Simulation summary

According to ωB97M-V//ωB97X-D3(BJ), the NH2⁻ + Ge(NH2)3 fragmentation channel in DEA to gaseous Ge(NH2)4 (remark: not checked against measurements) has a thermochemical onset at 0 K of 3.09 eV.